ScAl3N4 [Cm], +2% biaxial strain in the (100) plane, other dimensions held; GLLB-SC (remark: doubtful); hole mass (harmonic mean over directions): 2.770 m_e
HfZrCl8 [P2], -0.75% biaxial strain in the (001) plane; LDA (remark: doubtful); hole mass (harmonic mean over directions): 1.821 m_e